{"formula": "Hf₂ZrCo₃", "sg": "P4/mmm, #123", "xc": "PBEsol", "density of states N(E) averaged over approximately E_F ± 0.2 eV [states/eV per atom]": 1.078, "spin polarisation in the vicinity of the Fermi level [%]": -15.02, "largest local magnetic moment (spin contribution) [Bohr magnetons]": 0.550, "magnetocrystalline anisotropy energy (positive for an easy axis) [meV/atom]": -0.020, "magnetocrystalline anisotropy energy density (positive for an easy axis) [MJ/m³]": -0.214, "element-resolved orbital moment for the most magnetic element [Bohr magnetons]": 0.032}
{"formula": "Pt3Au5", "sg": "Cmmm", "xc": "r2SCAN-L", "mean atomic volume [Å³ per atom]": 17.1}
{"formula": "Si₃Ge₇", "sg": "I-4m2, #119", "case": "+2.4% uniaxial strain along [100]", "xc": "PET-OMAD-S (machine-learned potential)", "mean atomic volume [Å³ per atom]": 22.1}
{"formula": "La₄CuO₇", "sg": "C2/m, #12", "case": "-1.6% uniaxial strain along [100]", "xc": "WC", "density of states N(E) averaged over approximately E_F ± 0.4 eV [states/eV per atom]": 0.063}
{"formula": "Mn₃Pt₅", "sg": "P2/m, #10", "xc": "PBEsol+DMFT", "maximum dynamically screened moment of a d shell in the paramagnetic state [Bohr magnetons]": 3.967, "max. d-shell μ_inst [Bohr magnetons]": 4.069}
{"formula": "HfRhGa", "sg": "P-62m, #189", "xc": "OFR2", "mean atomic volume [Å³ per atom]": 16.2}
{"formula": "Sc₂InGaO₆", "sg": "R3, #146", "case": "+1.5% uniaxial strain along [11-20]", "xc": "r²SCAN", "remark": "doubtful", "hole eff. mass (directional harmonic avg.) [m0]": 1.948}
{"formula": "CsHSb₂MoO₉", "sg": "P2₁/c, #14", "case": "on the lattice of CsHP2MoO9", "xc": "HSE06", "theoretical E_gap [eV]": 3.92}
{"formula": "RbLi₂InF₆", "sg": "R-3, #148", "xc": "SevenNet-0 (machine-learned potential)", "bulk modulus B [GPa]": 28}
{"formula": "Ru2Co3Ag3", "sg": "Pmm2", "xc": "SevenNet-l3i5 (machine-learned potential)", "G_H [GPa]": 19.29, "isotropic Young's modulus in the Voigt–Reuss–Hill (VRH) scheme [GPa]": 55.06, "Poisson's ratio (Voigt–Reuss–Hill average)": 0.427, "longitudinal wave speed c_L in a polycrystal [km s⁻¹]": 3.862, "aggregate shear-wave velocity V_S [km s⁻¹]": 1.377, "Θ_D (elastic) [K]": 191.8}
{"formula": "KZr₃O₆", "sg": "Cm, #8", "xc": "PBEsol", "formation energy per atom [eV atom⁻¹]": -3.04}
{"formula": "LaPo", "sg": "Fm-3m, #225", "xc": "TM", "formation energy per atom [eV atom⁻¹]": -1.30}
{"formula": "NbWSe5", "sg": "P21/m", "xc": "rMGGAC", "density of states N(E) averaged over approximately E_F ± 0.4 eV [states/eV per atom]": 0.170}
{"formula": "ZnHgSe₂", "sg": "P-4m2, #115", "xc": "PBEsol", "c44 [GPa]": 27.63, "Poisson's ratio (Voigt–Reuss–Hill average)": 0.348, "longitudinal wave speed c_L in a polycrystal [km s⁻¹]": 3.482, "aggregate shear-wave velocity V_S [km s⁻¹]": 1.681, "Θ_D (elastic) [K]": 190.9}
{"formula": "Ag6Ge2O7", "sg": "P21", "case": "-1% uniaxial strain along [001]", "xc": "HSE06", "theoretical E_gap [eV]": 1.23}
{"formula": "BaAgCuPb2", "sg": "P4/nmm", "xc": "HSE12", "theoretical E_gap [eV]": 0.00}
{"formula": "NaCa₃Ta₄N₈", "sg": "R-3m, #166", "case": "+1.5% uniaxial strain along [11-20], other dimensions held", "xc": "PBEsol", "density of states N(E) averaged over approximately E_F ± 0.4 eV [states/eV per atom]": 0.301, "energy relative to the unstrained structure [meV/atom]": 3.314, "σ (uniaxial, tension positive) [GPa]": 6.165}
{"formula": "MgPbHg₆Se₈", "sg": "Pm, #6", "xc": "r²SCAN", "formation energy per atom [eV atom⁻¹]": -0.39}
{"formula": "La₂Mn₃ZnSi₄", "sg": "P-4m2, #115", "case": "spins ferromagnetic", "xc": "GAM", "total magnetic moment per atom [μB/atom]": 0.94}
{"formula": "A15 Ta₃Au", "case": "+2.4% uniaxial strain along [110], other dimensions held", "xc": "TASK", "density of states N(E) averaged over approximately E_F ± 0.2 eV [states/eV per atom]": 1.180}
{"formula": "HfPdAg", "sg": "I4mm", "case": "-1% uniaxial strain along [110]", "xc": "r²SCAN", "a [Å]": 3.450, "lattice parameter c [Å]": 8.776, "D_calc [g/cm3]": 12.49, "mean nearest-neighbor separation [Å]": 2.795, "d_min(Pd–first shell) [Å]": 2.768, "maximum distance from Pd to its first-shell neighbors [Å]": 3.055}
{"formula": "Ba3RuS6", "sg": "R-3c", "xc": "r²SCAN", "formation energy per atom [eV atom⁻¹]": -1.37}
{"formula": "MoSn₂S₄Se₂", "sg": "C2/m, #12", "xc": "LDA", "density of states N(E) averaged over approximately E_F ± 0.2 eV [states/eV per atom]": 0.584}
{"formula": "Tl8Al", "sg": "I4/mmm", "xc": "PBEsol", "D_calc [g/cm3]": 11.15, "mean nearest-neighbor separation [Å]": 3.235, "a [Å]": 11.53, "lattice parameter c [Å]": 3.724, "average nearest-neighbor distance at the 12-coordinate Tl site [Å]": 3.453}
{"formula": "MnNi₄Ge₆", "sg": "I-42m, #121", "xc": "GAM", "remark": "doubtful: it relaxed to a cell whose proportions differ from the given one's by over 8%", "mean atomic volume [Å³ per atom]": 15.4}
{"formula": "CoPt₂Ni₃Si₆", "sg": "P4mm, #99", "xc": "r²SCAN", "optical reflectivity at a wavelength of 589 nm [%]": 51.02, "refractive index at a wavelength of 589 nm": 3.453, "k at 589 nm": 2.893, "refractive index at a wavelength of 193 nm": 2.024, "k at 193 nm": 2.475}
{"formula": "K₂LiScBr₆", "sg": "I4/m, #87", "case": "+1.5% biaxial strain in the (001) plane", "xc": "WC", "energy relative to the unstrained structure [meV/atom]": 1.097, "average in-plane stress (tensile positive) [GPa]": 0.430}
{"formula": "Ti₃STe₅", "sg": "P3m1, #156", "case": "+3% biaxial strain in the (0001) plane, other dimensions held", "xc": "r2SCAN+D3(BJ)", "mean nearest-neighbor separation [Å]": 2.711, "d_min(Te–first shell) [Å]": 2.773, "maximum distance from Te to its first-shell neighbors [Å]": 2.836}
{"formula": "Ge4SF6", "sg": "R3", "xc": "rev-vdW-DF2", "hole eff. mass (directional harmonic avg.) [m0]": 1.290}
{"formula": "Hf₂MoSiC₄", "sg": "P3m1, #156", "case": "P3m1 order with 40% unlike pairs", "xc": "SOGGA11", "density of states N(E) averaged over approximately E_F ± 0.4 eV [states/eV per atom]": 0.298}
{"formula": "Cd5MgSSe5", "sg": "P3m1", "xc": "HLE17", "theoretical E_gap [eV]": 1.71}
{"formula": "Cd4HgSTe4", "sg": "R3m", "xc": "r²SCAN", "conduction-band effective mass [m0]": 0.05}